First-principles data

According to transition-state theory on rev-vdW-DF2//r2SCAN+rVV10 (no better than guessing on published processes), the initial uptake of bis(acetylacetonato)dioxomolybdenum with no inhibitor on amorphous WO3 with 4.1 OH per nm² (a model of tungsten's native oxide) versus amorphous Si3N4 with 4.3 NH2 and 4.3 NH per nm² (precursor gas at 10 Pa) (remark: this method missed its lab check on sticking probabilities; first steps on ideal surfaces, not a film's selectivity; one patch of a glass that a learned potential made; the limits are for a further step that takes 1 s or no time; the slab has a lower form; this approach missed its lab check on selectivity; uptake on Si3N4 may be too low; uptake on oxidised W is rough) has a lower limit of log10 of the uptake rate on oxidised W over that on Si3N4 at 250 °C of -2.1, a lower limit of log10 of the uptake rate on oxidised W over that on Si3N4 at 350 °C of -4.1, an upper limit of log10 of the uptake rate on oxidized W over that on Si3N4 at 250 °C of -0.6 and an upper limit of log10 of the uptake rate on oxidized W over that on Si3N4 at 350 °C of -0.6.